| crystal | symmetry | method | remark | E_form [eV atom⁻¹] |
|---|---|---|---|---|
| CsKH2Cl4 | I422 | HSE | - | -1.33 |
| LaSnC | P4/nmm | MACE-MPA-0 (machine-learned potential) | - | 0.29 |
| Ti5Ir3 | P4/mmm | vdW-DF-C09 | - | -0.79 |
| Cs3SeO4H | P-43m | LDA | - | -1.14 |
| Ti3InSi2 | P4/mmm | GGA-PBEsol | - | -0.48 |
| BaSr2SnN | P4/mmm | r²SCAN | - | -0.73 |
| HfNbMo2N4 | P2/m | rMS-RPBEl | doubtful: it includes the strain energy of another functional's geometry | -0.66 |
| Ac4SeS3Br4 | I-42m | PET-OMat-S (machine-learned potential) | - | -2.20 |